Calculated properties

PBE0-D3(BJ)//ωB97X-D3(BJ) run on the gas-phase dissociative ionization e⁻ + WCl4 → WCl3⁺ + Cl + 2 e⁻ (remark: not checked against measurements; a ground state's spin is unsure) finished: thermochemical threshold energy at 0 K = 12.07 eV
r2SCAN run on SiC (space group P6₃mc), substitutional Cu on the Si site at the C core of the basal 30° Shockley partial dislocation, 4H polytype, Burgers vector 1/3⟨1-100⟩, line along ⟨11-20⟩, glide plane (0001), core structure: glide set, with its core atoms paired along the line, one defect per 12.3 Å of line (remark: not checked against measurements) finished: transition level above the bulk valence band (0/-1, at the core) = 0.85 eV, transition level above the bulk valence band (+1/0, in the bulk) = 0.02 eV, transition level above the bulk valence band (0/-1, in the bulk) = 0.97 eV, transition level above the bulk valence band (-1/-2, in the bulk) = 1.63 eV, transition level above the bulk valence band (-2/-3, in the bulk) = 2.35 eV
DD-r²SCAN run on beta-Si3N4 (space group P63/m), Os on Si's site, in its lowest form at each charge (remark: not checked against measurements) finished: transition level above valence band (0/-1) = 3.96 eV, pressure coefficient of the transition level's height above the valence band (0/-1) = 6 meV/GPa, pressure coefficient of the transition level's depth below the conduction band (0/-1) = 8 meV/GPa
LC-ωPBE-D3(BJ)/SMD//B3LYP-D4 run on process H₂O + SiH₃Br → HBr + SiH₃(OH) in the aqueous phase, solutes in molecular (undissociated) form, 1 M in pure water, implicit solvation only (remark: checked against only a few measurements) finished: Gibbs energy of reaction at 25 °C = 7.1 kJ/mol
HSE06 ΔSCF on r²SCAN+rVV10 geometries run on α-cristobalite SiO₂(101) surface with 4.9 single silanol groups per nm², S atom (in C2H5S; bonded to C, and to Si of the surface; accepting an H bond from O) of the adsorbed product of the step OH* + EtSH → SEt* + H2O, adsorbed at an areal density of 0.61/nm² (remark: its lab check passed, but had no case like this; the product may have lower forms) finished: core-level S 2p3/2 binding energy (from the vacuum level of the adsorbate-free surface, calibrated to one measured line) = 168.55 eV
DD-RSH-CAM run on 2H-WSe₂, germanium on the tungsten site (Ge_W) finished: distance from the Ge atom to its nearest neighbour, Se (charge -2) = 2.52 Å, displacement of the Ge atom from the lattice site (charge -2) = 0.09 Å
optB88-vdW//rev-vdW-DF2 run on the reaction CHCCCH2CHCO* → CHCH2CCCH* + CO* on Rh(211) (remark: not checked against measurements) finished: reaction energy (each species adsorbed separately) = -0.59 eV
harmonic transition-state theory on r²SCAN+rVV10//rev-vdW-DF2 run on Br loss from SiBrCH₃* to give SiCH₃* and Br* on the Si-terminated (101̄1) facet of hexagonal-phase MoSi₂ (remark: the same calculation in rev-vdW-DF2 missed its lab check on barriers; the surface itself rearranges; no saddle, as the path falls straight to the products) finished: log10 of the forward rate constant in s⁻¹ (200 °C) = 12.3, log10 of the forward rate constant in s⁻¹ (300 °C) = 12.3, log10 of the forward rate constant in s⁻¹ (400 °C) = 12.3, log10 of the backward rate constant in s⁻¹ (300 °C, per site at unit coverages) = 6.3
transition-state theory on rev-vdW-DF2//r²SCAN+rVV10 run on H-covered Si(001)-2×1 with rebonded SB steps, reaction GeH2(g) + H* → GeH3* (insertion in a surface bond) at a surface Si atom that is rebonded to a step, 4.73 nm² cell (remark: not checked against measurements) finished: log10 of the rate constant of crossing the barrier in s⁻¹ (from the adsorbed state, 400 °C) = 10.6, log10 of the rate constant of crossing the barrier in s⁻¹ (from the adsorbed state, 600 °C) = 11.1, log10 of the rate constant of crossing the barrier in s⁻¹ (from the adsorbed state, 800 °C) = 11.4, log10 of the rate constant of crossing the barrier in s⁻¹ (from the adsorbed state, 1000 °C) = 11.7
LDA run on periodic (110) heterostructure of alternating SrTiO₃ and LaAlO₃ perovskite layers, 3/1 cation-layer repeat, stress σ = 0, SG P21/m, axes apc ≤ bpc (remark: not checked against measurements) finished: lattice constant a = 3.816 Å, lattice constant b = 3.841 Å, lattice constant c = 3.828 Å, volume per formula unit = 56.13 Å³, mean bond angle at the anions that join octahedra = 169.9 degrees
r²SCAN+rVV10 run on isolated slab with 6 metal-atom layers built from bulk P21/c ZrO₂ in the (001) orientation, with 2 adsorbed NH₃ per face in a 27 Å² surface unit cell (remark: not checked against measurements) finished: mean cation Bader charge in cation layer 1 (counted from the surface, mean of both faces) = 2.63 e, mean cation Bader charge in cation layer 2 (counted from the surface, mean of both faces) = 2.67 e, mean cation Bader charge in cation layer 3 (counted from the surface, mean of both faces) = 2.67 e
optB88-vdW//rev-vdW-DF2 run on CH₂CHCH* → C₂H₂* + CH₂* on Si-terminated CoSi₂(111) (remark: not checked against measurements) finished: reaction energy (each species adsorbed separately) = 0.05 eV
ωB97M-V/SMD//B3LYP-D4 run on aqueous cleavage of the Si-O bond of Si(OH)2-O in the ring Si(OH)2O(SiH2O)3 (a cluster model of SiO2) by water, in neat water with 3 additional explicit waters, associative route (remark: this method missed its lab check) finished: Gibbs energy barrier at 25 °C (largest rise from the reactants or any minimum reached first) = 87.1 kJ/mol, log10 of the Eyring rate per bond in s⁻¹ (25 °C, in pure water) = -2.5
r2SCAN run on wurtzite Al₀.₆₇Sc₀.₃₃N with 8.33% Ga on the cation sublattice, (0001) film, εxx = εyy = +2%, single SQS cell (Al₂₈Sc₁₆Ga₄N₄₈) (remark: not checked against measurements) finished: static permittivity perpendicular to c (at fixed strain) = 9.96, static permittivity along c (at fixed strain) = 15.01
r2SCAN run on amorphous Ga₂O₃, O atom (bonded to 3 Ga at 1.83 to 1.91 Å) (the higher in coupling of 2 such), defect-free quenched configuration #2 (remark: such values missed their lab check; a learned potential made the glass) finished: quadrupole coupling C_Q of ¹⁷O = 6.19 MHz, field-gradient asymmetry η = 0.25
HSE06 on r²SCAN+rVV10 geometries run on rock salt GaN with Mg on 12.5% of the cation sites and Si on 12.5% of the cation sites, stress-free, one quasi-random Ga36Mg6Si6N48 cell (remark: the same calculation in r2SCAN+rVV10 missed its lab check) finished: energy relative to the wurtzite phase = 765.8 meV per formula unit
PBEsol ΔSCF on r²SCAN+rVV10 geometries run on pristine ruthenium (0001) substrate, surface Ru atom (bonded to 9 Ru, and to 2 C and Ru of the adsorbate; 0.1 Å above the adsorbate-free surface's top heavy atom) beside intact adsorbed (2,4-dimethylpentadienyl)(ethylcyclopentadienyl)ruthenium, adsorbed at an areal density of 0.99/nm² (remark: its lab check passed, but had no case like this; partly dissociated, with a bond stretched by over 18%) finished: core-level Ru 3d5/2 binding energy (from the Fermi level, calibrated to one measured line) = 279.92 eV, core-level Ru 3d5/2 binding-energy shift (relative to the substrate's own line) = -0.07 eV
HSE06 on r²SCAN geometries run on SnO2 (P42/mnm) with W on 4.17% of the Sn sites (1.1×10²¹ cm⁻³), periodic array of neutral dopants, at the undoped r2SCAN lattice, no spin-orbit coupling (remark: not checked against measurements; dopant states pin the Fermi level, so the carrier count is an estimate) finished: band velocity relative to the undoped band's (corrected for the array's band folding, conduction band, at the level that 0.5 electrons per dopant would reach) = 0.98, spectral weight kept by the unfolded band (conduction band, at the level that 0.5 electrons per dopant would reach) = 97 %, share of the band on W (conduction band, at the level that 0.5 electrons per dopant would reach) = 0.5 %, share of the band on the replaced atom before doping (conduction band, at the level that 0.5 electrons per dopant would reach) = 2.4 %
ωB97M-V/SMD//B3LYP-D4 with no outer waters run on triply charged cation [In(C₃H₄N₂)(H₂O)₅]³⁺ in water, octahedral, singlet, ligand bound by 1 ring N, protonated at ring N; ligand, in any protonation state: pyrazole (remark: a structure keeps a stray imaginary mode) finished: Wiberg bond order from In to the ligand's ring N = 0.44, lowest Wiberg bond order from In to water = 0.30, highest Wiberg bond order from In to water = 0.32
HSE06 run on silicon dangling bond backed by one germanium, one oxygen and one silicon atom near the interface of HfO₂/SiO₂ on Si₀.₅Ge₀.₅(001) strained to the silicon lattice, 0.4 Å into the Si0.5Ge0.5 from interface 4, the lower (001) face of Si0.5Ge0.5 against SiO2, total charge +1, reaction: Si-H + H in a bond of the channel → bare Si + H2 (remark: one path at one site in one model; this method missed its lab check) finished: forward barrier = 1.22 eV, reverse barrier = 0.89 eV, reaction energy (final less initial state) = 0.33 eV
r²SCAN+rVV10 run on GaN(0001) with a mixed termination of 75% Ga–OH and 25% Ga–H₂O, after F replaces 5.7 × 10¹⁴ OH per cm², surface area of 1.05 nm² per cell (remark: the polar slab has an unscreened field; the starting surface has a lower form) finished: highest occupied level of the slab's upper half (relative to vacuum) = -7.60 eV, lowest unoccupied level of the slab's upper half (relative to vacuum) = -4.09 eV
r²SCAN with HSE06 band edges run on C (space group Fd3̄m), cobalt in an interstitial position (Coᵢ) (remark: a lower state may be missing; a further charge may be stable) finished: highest stable charge = 1 e, lowest stable charge = -1 e
ωB97M-V on a saddle from the learned potential OrbMol-v2 run on the gas-phase abstraction SiHCl3 + OH → SiCl3 + H2O (remark: not checked against measurements; DFT didn't confirm this saddle) finished: transition-state electronic energy relative to the separated reactants (doublet path) = -1.1 kJ/mol
r2SCAN run on Cu (space group Fm3̄m), Si_Cu + C_i defect complex, separated by 4.04 Å, 1 host atom adjacent to both, 6 Cu around C, 108-site supercell (remark: not checked against measurements) finished: binding energy (positive if they attract) = 0.009 eV
DD-RSH-CAM run on HfZrO4 (space group Cmmm), interstitial Cr (remark: a lower state may be missing; this method missed its lab check on levels) finished: emission width at 300 K (hole capture at charge +2) = 0.84 eV
HSE06 on r²SCAN geometries run on amorphous InGaZnO_x (In/Ga/Zn molar ratio 4/2/3), O atom (neighbours Zn at 1.98 Å (which has 4 O), Zn at 2.03 Å (4 O), In at 2.15 Å (5 O), In at 2.28 Å (4 O); 2.82 Å from the defect) at an O vacancy (charge 0; the missing O was bonded to 2 In and 2 Zn; nearest metals In at 2.1 Å, Zn at 2.1 Å, Zn at 2.6 Å, In at 3.2 Å and In at 3.5 Å) (remark: such values missed their lab check; a learned potential made the glass; it may ionize in a larger cell; includes a lasting rearrangement of the glass) finished: quadrupole coupling C_Q of ¹⁷O = 3.30 MHz, field-gradient asymmetry η = 0.66
r2SCAN run on amorphous In-Ga-Zn oxide (In:Ga:Zn = 3:1:1), Zn atom (with a share of the trapped electrons; neighbours O at 1.97, 1.98 and 2.12 Å; nearest metal Ga at 2.33 Å; 3.91 Å from the defect) at interstitial H (charge -1; as a hydroxyl; nearest metals In at 2.6 Å, In at 2.6 Å, In at 3.2 Å, Ga at 3.3 Å and Zn at 3.7 Å) (remark: such values missed their lab check; a learned potential made the glass; metals trap two of the electrons, and in HSE06 such forms are almost never as stable as charge +1; the sign means little, as η is near 1) finished: quadrupole coupling C_Q of ⁶⁷Zn = 22.4 MHz, field-gradient asymmetry η = 0.85
transition-state theory on rev-vdW-DF2//r²SCAN+rVV10 run on a-TiO₂ with a surface OH coverage of 4.1 per nm², reaction O-[C3H9Si]* + MoCl5 → O-MoCl4* + [C3H9Si]Cl at a full inhibitor layer of (dimethylamino)trimethylsilane (bound by SiMe3(NMe2) + H* → SiC3H9* + C2H7N; 3.4 per nm²), in-plane cell area 1.46 nm², pressure of the gas 10 Pa (remark: not checked against measurements; a surface atom is drawn up, over an unknown barrier; an unconfirmed saddle; one patch of a glass that a learned potential made; other bonds change too; with estimated vibrations) finished: log10 of the net rate per site in s⁻¹, ignoring competing reactions (250 °C) = -6.4, log10 of the net rate per site in s⁻¹, ignoring competing reactions (400 °C) = -5.3, log10 of the net rate per site in s⁻¹, ignoring competing reactions (550 °C) = -4.5
r²SCAN+rVV10 run on HfO₂ (polar orthorhombic, No. 29) doped with Nb on 6.25% of cation sites and N on 3.12% of anion sites, at zero stress, one Hf₃₀Nb₂O₆₂N₂ SQS realization, spatially uniform switching, roles of polar and spacer layers exchanged (remark: not checked against measurements) finished: switching barrier = 80.4 meV per formula unit, energy of the reversed state relative to the start, with the dopants left in place = 0.4 meV per formula unit, spontaneous polarization (half the charge switched along c) = 54.9 μC/cm²
HSE06 run on two H on one O site, (2H)_O, in amorphous InGaZnO₄ with a low density of 4.75 g/cm³, n-type limit (EF at the CBM), references ½O₂ and ½H₂ (remark: a learned potential made the glass; not checked against measurements) finished: standard deviation over sites of the formation energy (charge +2) = 0.52 eV, standard deviation over sites of the formation energy (charge 0) = 0.50 eV
r2SCAN run on amorphous InGaZnO_x (In/Ga/Zn molar ratio 1/1/4), O atom (bonded to 2 In, 1 Ga and 1 Zn; 2.88 Å from the defect) at interstitial H (charge -1; as H on metal; nearest metals Zn at 1.7 Å, In at 1.9 Å, Zn at 2.5 Å, In at 2.9 Å and Zn at 3.2 Å) (remark: not checked against measurements; a learned potential made the glass; usually not the lowest form at this charge; without the cell's charged background, about 0.2 eV higher per unit of positive charge; with the core hole its sign may differ) finished: initial-state O 1s binding-energy shift (relative to its element's mean in the defect-free film) = -0.30 eV, initial-state O 1s binding-energy shift (relative to the same atom without the defect) = 0.08 eV
HSE06 run on cubic BAs, indium on the boron site (In_B) finished: only stable charge = 0.00 e